First-principles data

Q: What does r²SCAN+rVV10 give for Bi2SSe2 (Pnma)?
A: The calculated energy band gap is 1.27 eV.

Q: What does PBEsol+DMFT give for Zr2Sn2FeNi (P4212)?
A: The max. long-lived d moment (PM state) is 0.580 μB, the max. instantaneous d moment is 1.823 μB and the mass enhancement m*/m is 1.399.

Task: estimate the PBEsol result for MgTlO6I (P312).
Answer: heat of formation -0.95 eV per atom

Q: What does DD-PBE0 give for an arsenic-for-selenium substitution (As_Se) in K2SnSeTe (P-1) (substitution level 1/6) (remark: doubtful: a hybrid seldom loses a moment, so this one has probably kept a false state from its start)?
A: The calculated largest energy gap near the Fermi level is 1.112 eV, the calculated electronic gap between occupied and empty levels is 0.000 eV, the net spin magnetisation per cell is 0.000 μB and the maximum atom-resolved spin moment is 0.000 μB.

Q: What does r2SCAN give for Ag substituting for Zn in Ca3Mg7Zn2 (R-3m) (1 in 8)?
A: The unit cell dimension a is 6.115 Å, the unit-cell parameter c is 28.27 Å, the average distance from the dopant site to its 6 nearest neighbors is 2.810 Å and the atomic volume change ΔΩ/Ω_0 is 0.181 %.

Q: What does r2SCAN give for In2BPAs2 (Imm2)?
A: The unit cell dimension a is 3.850 Å, the unit cell dimension b is 3.898 Å and the unit-cell parameter c is 17.66 Å.

Q: What does PET-OMat-S (machine-learned potential) give for Fe5PtPdNi3 (Amm2)?
A: The B_0 is 158 GPa.

Task: estimate the HSE06 result for a zirconium-for-hafnium substitution (Zr_Hf) in Mg2HfSnO6 (R3) (substitution level 1/4).
Answer: calculated largest energy gap near the Fermi level 5.785 eV and calculated electronic gap between occupied and empty levels 5.785 eV

Q: What does vdW-DF-cx give for Zr8ZnCd3O2 (P1) (remark: doubtful: it includes the strain energy of another functional's geometry)?
A: The excess enthalpy over a mechanical mixture of C2/m Zr4Zn2O and C2/m Zr4Cd2O is 13.66 meV per atom.

Q: What does r2SCAN give for a neutral arsenic-site vacancy (V_As) in MoPAs (C2/m) (36-atom simulation cell)?
A: The near-Fermi-level density of states (DOS, window half-width ≈ 0.4 eV) is 0.385 states/eV per atom.

Q: What does PET-OMat-S (machine-learned potential) give for La4ZrSc3Bi2Sb2 (C2)?
A: The Debye temperature from elastic constants is 209.4 K.

Task: estimate the PET-MAD-S 1.6 (machine-learned potential) result for Au2AlGaGe2Se8 (C2).
Answer: mean atomic volume 24.9 Å3/atom

Task: estimate the MS0 result for Nb2Ru3Al (P4/mmm) (remark: doubtful: it includes the strain energy of another functional's geometry).
Answer: heat of formation -0.54 eV per atom

Task: estimate the HSE06 result for Ti substituting for Nb (site 1 of 2) in Nb3Ni5Sb5 (P1) (1 in 6).
Answer: ΔE_sub -0.25 eV

Q: What does HSE06 give for TaVSi(001) (Pnma) (3.9 Å thick layer)?
A: The near-Fermi-level density of states (DOS, window half-width ≈ 0.2 eV) is 0.392 states/eV per atom.

Task: estimate the PBEsol result for Mg8Ag2In(010) (Imm2) (7.1 Å thick layer).
Answer: surface energy per unit area 0.81 J/m²

Q: What does r2SCAN give for In2Ga2AlSb5(100) (I-4m2) (8.9 Å thick layer)?
A: The surface energy per unit area is 0.50 J/m².

Task: estimate the HSE06 result for Sc3PtZn3Si2(10-10) (P-62m) (22.5 Å thick layer).
Answer: work function 3.34 eV

Q: What does HSE06 give for KCuTe(11-20) (P63/mmc) (8.8 Å thick layer)?
A: The E_vac − E_VBM is 4.67 eV.

Q: What does BLYP give for W substituting for Al (site 1 of 4) in kyanite (Al2SiO5) (P-1) (1 in 8)?
A: The net spin magnetisation per cell is 3 μB and the maximum atom-resolved spin moment is 2.192 μB.

Q: What does r2SCAN give for the (110) surface of RhNiCu4 (P4/mmm) (5.4 Å film)?
A: The net magnetic moment μ is 0.24 μB/atom.

Q: What does HSE06+D3 give for PbCdI4 (C2/m)?
A: The unit cell dimension a is 16.12 Å, the unit cell dimension b is 4.422 Å, the unit-cell parameter c is 7.795 Å, the mass density is 5.603 g/cm^3, the avg. NN distance r_NN is 3.052 Å and the cell angle beta (conventional cell) is 118.1 °.

Task: estimate the PBEsol result for the (010) surface of TiTa (Cmmm) (8.0 Å film).
Answer: surface energy per unit area 1.66 J/m²

Q: What does r2SCAN give for the (100) face of chromium diphosphide (CrP2) (C2/m) (14.1 Å thick layer)?
A: The surface energy per unit area is 1.52 J/m².

Q: What does LDA give for SiSn(11-20) (P63mc) (4.2-Å-thick slab passivated with hydrogen)?
A: The calculated E_g (direct) is 3.034 eV.

Q: What does MACE-MPA-0 (machine-learned potential) give for La4Ni3PdZn2 (Cm)?
A: The B_0 is 63 GPa.

Q: What does r²SCAN+D3(BJ) give for a two-dimensional (2D) nanosheet of FeOCl-type zirconium nitride chloride (2 layers thick)?
A: The avg. NN distance r_NN is 2.297 Å, the thickness d from the bottommost to the topmost atom is 13.73 Å and the average interlayer spacing is 8.086 Å.

Q: What does r2SCAN give for Y6AgAuZn4 (I4/mmm)?
A: The calculated energy band gap is 0.00 eV.

Task: estimate the PBEsol result for a neutral nitrogen interstitial defect (N_i) in BaCa (R-3m) (32-atom supercell, Ca-rich conditions).
Answer: ΔE_f -1.80 eV

Q: What does r2SCAN give for Cl substituting for I (2-fold site) in Cs2CaI4 (I4/mmm) (1 in 20)?
A: The ΔE_sub is -0.69 eV.

Task: estimate the OFR2 result for a zirconium-for-calcium substitution (Zr_Ca) in CaLaAl2Si2 (P-3m1) (substitution level 1/4).
Answer: near-Fermi-level density of states (DOS, window half-width ≈ 0.4 eV) 0.370 states/eV per atom

Q: What does LDA give for CoNbGe2(101) (P4/nmm) (13.5 Å thick layer)?
A: The work function is 4.95 eV.